Computed values

Within r²SCAN, the (201) surface plane of InAu2Ho2 (P4/mbm) is found to have a WF of 3.54 eV. The (100) surface plane of Al2Ir3Ta (P4/mmm) was studied in r²SCAN, where its WF equals 4.34 eV. The (100) surface plane of IrAgTe4 (P2/m) was studied in r²SCAN+rVV10, where its WF equals 5.23 eV. The (10-12) surface plane of PdAcSi (P6_3/mmc) was studied in r²SCAN, where its WF equals 3.46 eV. Within r²SCAN, the (110) surface plane of Al12Na (I4/mmm) is found to have a WF of 3.61 eV. Within r²SCAN, the (101) surface plane of tetragonal strontium disilicide is found to have a WF of 2.28 eV. The (211) surface plane of trinickel silicide (Ni3Si) (Pm-3m) (nonmagnetic calculation) was studied in r²SCAN, where its WF equals 4.80 eV. The (111) surface plane of Ni2CuO4 (Fd-3m) was studied in r²SCAN, where its WF equals 4.52 eV. Within r²SCAN, the (111) surface plane of GaMoSi (Cmcm) is found to have a WF of 4.52 eV. Within r²SCAN, the (001) surface plane of Co6Fe (I4/mmm) is found to have a WF of 3.98 eV. Within r²SCAN, the (210) surface of Mn4Pt10ZnGe (P2/m) is found to have a WF of 5.02 eV. The (041) surface plane of AgCu2La2 (Cmmm) was studied in LDA, where its WF equals 3.14 eV. Within r²SCAN, the (102) surface plane of OsNi (P4/mmm) (nonmagnetic calculation) is found to have a WF of 5.08 eV. Within r²SCAN, the (10-10) surface plane of Hf5Sb3 (P6_3/mcm) is found to have a WF of 4.20 eV. Within r²SCAN, the (011) surface plane of Au3Ho (Pmmn) is found to have a WF of 4.72 eV. The (010) surface plane of Co2Zr3Ge3 (Cmcm) was studied in r²SCAN, where its WF equals 3.55 eV. The (10-13) surface plane of TiScB4 (P6/mmm) was studied in r²SCAN, where its WF equals 3.98 eV. Within r²SCAN, the (210) surface of Os2NbGa (Fm-3m) is found to have a WF of 4.06 eV. The (211) surface plane of NiCoV6 (Pm-3) (nonmagnetic calculation) was studied in r²SCAN, where its WF equals 4.15 eV. Within r²SCAN, the (321) surface plane of In4La9 (I4/m) is found to have a WF of 3.23 eV. The (10-14) surface of AlTiN2 (R-3m) was studied in r²SCAN, where its WF equals 2.68 eV. The (20-21) surface of Hf3OsCu2 (P-3m1) was studied in PBEsol, where its WF equals 3.40 eV. Within r²SCAN, the (10-10) surface plane of PbTi3C2 (P6_3/mmc) is found to have a WF of 3.74 eV. The (10-12) surface plane of PdCeAs (P6_3/mmc) was studied in r²SCAN+rVV10, where its WF equals 3.47 eV.